Compound & Symmetry & System & Functional & Near-Fermi-level density of states (DOS, window half-width ≈ 0.4 eV) [states/eV per atom] \\
\hline
Nb2TiWO8 & Cm & -1.5% uniaxial strain along [001] & DFT-PBE & 0.320 \\
TiSn3Se8 & P2/m & - & DFT-PBE & 0.332 \\